Formula  Case  Method  Remark  Vertical transition level relative to the Ge valence band maximum, q = +1 → 0 [eV]  Reorganization energy in the final charge state, q = +1 → 0 [eV]  1D configuration coordinate offset ΔQ, charge states +1/0 [amu^½ Å]
a Ge dangling bond (backed by three Ge) near the interface of GeO2 on Ge(001)  1.4 Å into the Ge from interface 2  HSE06 hybrid DFT  one site in one model; one charge is only metastable; this method failed its lab check on Si and SiC  0.19  0.50  9.0